DFT results

According to r2SCAN meta-GGA, an O atom (bonded to 4 In; 3.00 Å from the defect) at interstitial H (charge +1; as a hydroxyl; nearest metals In at 2.7 Å, In at 2.7 Å, In at 2.8 Å, In at 3.1 Å and In at 3.3 Å) in am-In$_{2}$O$_{3}$ (remark: not checked against measurements; a learned potential made the glass; includes a lasting rearrangement of the glass; without the cell's charged background, about 0.2 eV higher per unit of positive charge; with the core hole its sign may differ) has an initial-state O 1s core-level binding energy shift relative to the O average in the defect-free film of 0.55 eV and a ΔE$_{B}$(O 1s, initial state) with respect to the same site in the defect-free cell of -0.03 eV.
At the r2SCAN meta-GGA level, an O atom (bonded to 1 Ga and 2 Zn; 1.73 Å from the defect) at interstitial H (charge +1; as a hydroxyl; nearest metals Ga at 2.3 Å, Zn at 2.4 Å, Zn at 2.5 Å, Ga at 2.6 Å and Zn at 3.2 Å) in amorphous InGaZnO$_{4}$ quenched at 3 K/ps (remark: not checked against measurements; a learned potential made the glass; without the cell's charged background, about 0.2 eV higher per unit of positive charge; with the core hole its sign may differ) shows an initial-state O 1s core-level binding energy shift relative to the O average in the defect-free film of 0.29 eV and a ΔE$_{B}$(O 1s, initial state) with respect to the same site in the defect-free cell of 0.42 eV.
According to r2SCAN meta-GGA, an O atom (bonded to 2 In, 1 Ga and 1 Zn; 2.79 Å from the defect) at an O vacancy holding one H (charge -1; as H on metal; the missing O was bonded to 4 In; nearest metals Ga at 1.7 Å, In at 1.7 Å, In at 1.8 Å, In at 3.2 Å and Zn at 3.6 Å) in a-InGaZnO (In:Ga:Zn = 4:1:1) (remark: not checked against measurements; a learned potential made the glass; it may ionize in a larger cell; metals trap two of the electrons, and in HSE06 such forms are almost never as stable as charge +1; without the cell's charged background, about 0.2 eV higher per unit of positive charge; with the core hole its sign may differ) has an initial-state O 1s core-level binding energy shift relative to the O average in the defect-free film of 0.05 eV and a ΔE$_{B}$(O 1s, initial state) with respect to the same site in the defect-free cell of -0.08 eV.
At the r2SCAN meta-GGA level, an O atom (bonded to 2 In and 1 Ga; 2.96 Å from the defect) at interstitial H (charge -1; as a hydroxyl; nearest metals Ga at 2.4 Å, Ga at 2.5 Å, Ga at 2.5 Å, Ga at 2.7 Å and In at 3.3 Å) in a-InGaZnO (In:Ga:Zn = 1:3:2) (remark: not checked against measurements; a learned potential made the glass; it may ionize in a larger cell; metals trap two of the electrons, and in HSE06 such forms are almost never as stable as charge +1; without the cell's charged background, about 0.2 eV higher per unit of positive charge; with the core hole its sign may differ) shows an initial-state O 1s core-level binding energy shift relative to the O average in the defect-free film of -0.61 eV and a ΔE$_{B}$(O 1s, initial state) with respect to the same site in the defect-free cell of -0.11 eV.
According to r2SCAN meta-GGA, an O atom (bonded to 2 In and 1 Ga; 3.66 Å from the defect) at interstitial H (charge -1; as H on metal; nearest metals In at 1.9 Å, In at 2.0 Å, Ga at 3.2 Å, Ga at 3.3 Å and In at 3.3 Å) in a-InGaZnO (In:Ga:Zn = 2:1:1) (remark: not checked against measurements; a learned potential made the glass; usually not the lowest form at this charge; without the cell's charged background, about 0.2 eV higher per unit of positive charge; with the core hole its sign may differ) has an initial-state O 1s core-level binding energy shift relative to the O average in the defect-free film of -0.35 eV and a ΔE$_{B}$(O 1s, initial state) with respect to the same site in the defect-free cell of -0.03 eV.
At the r2SCAN meta-GGA level, an O atom (of a hydroxyl; neighbours Ga at 1.85 Å (which has 4 O), Ga at 2.16 Å (5 O); H at 0.985 Å; 0.99 Å from the defect) at an O vacancy holding two H (charge +2; as one H on metal and a hydroxyl; the missing O was bonded to 3 Ga; nearest metals Ga at 1.8 Å, Ga at 1.8 Å, Ga at 2.6 Å, Ga at 3.1 Å and Ga at 3.5 Å) in am-Ga$_{2}$O$_{3}$ (remark: not checked against measurements; a learned potential made the glass; without the cell's charged background, about 0.2 eV higher per unit of positive charge; with the core hole its sign may differ) shows an initial-state O 1s core-level binding energy shift relative to the O average in the defect-free film of 0.84 eV and a ΔE$_{B}$(O 1s, initial state) with respect to the same site in the defect-free cell of 0.72 eV.
According to r2SCAN meta-GGA, an O atom (bonded to 2 Ga and 2 Zn; 3.57 Å from the defect) at an O vacancy holding two H (charge 0; as two H on metals; the missing O was bonded to 2 In, 1 Ga and 1 Zn; nearest metals In at 2.1 Å, In at 2.1 Å, Ga at 2.3 Å, Zn at 2.8 Å and Ga at 3.3 Å) in amorphous In-Ga-Zn oxide (In:Ga:Zn = 3:1:2) (remark: not checked against measurements; a learned potential made the glass; includes a lasting rearrangement of the glass; with the core hole its sign may differ) has an initial-state O 1s core-level binding energy shift relative to the O average in the defect-free film of 0.61 eV and a ΔE$_{B}$(O 1s, initial state) with respect to the same site in the defect-free cell of 0.17 eV.
According to r2SCAN meta-GGA, an O atom (bonded to 2 In and 1 Zn; to 3 In and 1 Zn without the defect; 3.82 Å from the defect) at interstitial H (charge +1; as a hydroxyl; nearest metals Zn at 2.5 Å, In at 2.7 Å, In at 2.7 Å, In at 2.7 Å and Zn at 2.9 Å) in a-InGaZnO (In:Ga:Zn = 2:1:3) (remark: not checked against measurements; a learned potential made the glass; includes a lasting rearrangement of the glass; without the cell's charged background, about 0.2 eV higher per unit of positive charge; with the core hole its sign may differ) has an initial-state O 1s core-level binding energy shift relative to the O average in the defect-free film of -0.42 eV and a ΔE$_{B}$(O 1s, initial state) with respect to the same site in the defect-free cell of -0.25 eV.
At the r2SCAN meta-GGA level, an O atom (bonded to 2 Ga and 1 Zn; 3.08 Å from the defect) at an O vacancy (charge +2; the missing O was bonded to 2 Ga and 1 Zn; nearest metals Zn at 2.7 Å, Ga at 2.7 Å, Ga at 3.1 Å, Zn at 3.7 Å and Ga at 3.8 Å) in a-Ga-Zn-O (cation ratio Ga:Zn = 1:1) (remark: not checked against measurements; a learned potential made the glass; without the cell's charged background, about 0.2 eV higher per unit of positive charge; with the core hole its sign may differ) shows an initial-state O 1s core-level binding energy shift relative to the O average in the defect-free film of 0.12 eV and a ΔE$_{B}$(O 1s, initial state) with respect to the same site in the defect-free cell of 0.01 eV.
At the r2SCAN meta-GGA level, an O atom (bonded to 2 In and 1 Ga; 3.87 Å from the defect) at an O vacancy (charge 0; the missing O was bonded to 1 In and 2 Ga; nearest metals Ga at 1.6 Å, Ga at 1.8 Å, In at 2.2 Å, Ga at 3.2 Å and Ga at 3.5 Å) in a-In-Ga-O (cation ratio In:Ga = 1:2) (remark: not checked against measurements; a learned potential made the glass; with the core hole its sign may differ) shows an initial-state O 1s core-level binding energy shift relative to the O average in the defect-free film of -0.15 eV and a ΔE$_{B}$(O 1s, initial state) with respect to the same site in the defect-free cell of -0.43 eV.
According to r2SCAN meta-GGA, an O atom (neighbours Zn at 1.93 Å (which has 4 O), Zn at 1.98 Å (4 O), Zn at 2.05 Å (5 O), In at 2.09 Å (6 O)) in a-In-Zn-O (cation ratio In:Zn = 1:3) (quenched structure 1, no defects) (remark: not checked against measurements; a learned potential made the glass) has an initial-state O 1s core-level binding energy shift relative to the O average in the defect-free film of -0.02 eV.
According to r2SCAN meta-GGA, an O atom (bonded to 3 In; 2.83 Å from the defect) at an O vacancy holding one H (charge +1; as H on metal; the missing O was bonded to 3 In and 1 Ga; nearest metals Ga at 2.1 Å, In at 2.2 Å, In at 2.3 Å, In at 2.6 Å and Zn at 3.6 Å) in a-InGaZnO (In:Ga:Zn = 3:2:1) (remark: not checked against measurements; a learned potential made the glass; without the cell's charged background, about 0.2 eV higher per unit of positive charge; with the core hole its sign may differ) has an initial-state O 1s core-level binding energy shift relative to the O average in the defect-free film of 0.04 eV and a ΔE$_{B}$(O 1s, initial state) with respect to the same site in the defect-free cell of 0.18 eV.
According to r2SCAN meta-GGA, an O atom (neighbours Zn at 1.92 Å (which has 4 O), Zn at 1.97 Å (4 O), Zn at 2.01 Å (4 O), In at 2.29 Å (6 O)) in a-InGaZnO (In:Ga:Zn = 1:1:2) (quenched structure 6, no defects) (remark: not checked against measurements; a learned potential made the glass) has an initial-state O 1s core-level binding energy shift relative to the O average in the defect-free film of -0.08 eV.
At the r2SCAN meta-GGA level, an O atom (bonded to 2 In and 2 Ga; 3.33 Å from the defect) at interstitial H (charge -1; as H on metal; nearest metals In at 1.8 Å, Zn at 1.9 Å, Ga at 2.7 Å, In at 2.9 Å and In at 3.3 Å) in a-InGaZnO (In:Ga:Zn = 3:1:1) (remark: not checked against measurements; a learned potential made the glass; usually not the lowest form at this charge; without the cell's charged background, about 0.2 eV higher per unit of positive charge; with the core hole its sign may differ) shows an initial-state O 1s core-level binding energy shift relative to the O average in the defect-free film of 0.60 eV and a ΔE$_{B}$(O 1s, initial state) with respect to the same site in the defect-free cell of 0.07 eV.
At the r2SCAN meta-GGA level, an O atom (bonded to 2 In and 1 Ga; 3.97 Å from the defect) at interstitial H (charge -1; as a hydroxyl; nearest metals Zn at 2.5 Å, Ga at 2.6 Å, In at 2.8 Å, In at 2.9 Å and In at 3.0 Å) in amorphous In-Ga-Zn oxide (In:Ga:Zn = 2:3:1) (remark: not checked against measurements; a learned potential made the glass; metals trap two of the electrons, and in HSE06 such forms are almost never as stable as charge +1; includes a lasting rearrangement of the glass; without the cell's charged background, about 0.2 eV higher per unit of positive charge; with the core hole its sign may differ) shows an initial-state O 1s core-level binding energy shift relative to the O average in the defect-free film of -0.05 eV and a ΔE$_{B}$(O 1s, initial state) with respect to the same site in the defect-free cell of 0.09 eV.
According to r2SCAN meta-GGA, an O atom (bonded to 3 In and 1 Ga; 2.77 Å from the defect) at an O vacancy holding two H (charge 0; as two H on metals; the missing O was bonded to 4 In; nearest metals In at 2.1 Å, In at 2.2 Å, In at 2.6 Å, In at 2.6 Å and In at 3.3 Å) in amorphous In-Ga-Zn oxide (In:Ga:Zn = 4:2:3) (remark: not checked against measurements; a learned potential made the glass; with the core hole its sign may differ) has an initial-state O 1s core-level binding energy shift relative to the O average in the defect-free film of -0.31 eV and a ΔE$_{B}$(O 1s, initial state) with respect to the same site in the defect-free cell of 0.09 eV.